Computed values

HSE06 run on rubidium sodium plutonium oxide Rb4NaPu3O12 (Im-3m) finished: computed band gap = 2.30 eV